{"formula": "Zn4MgS5", "sg": "R3m", "xc": "PBE", "remark": "without LO-TO splitting", "highest zone-center phonon [cm-1]": 381}
{"formula": "Pb2SnTiO6", "sg": "Pmm2", "xc": "PBEsol", "volume [Å³/atom]": 13}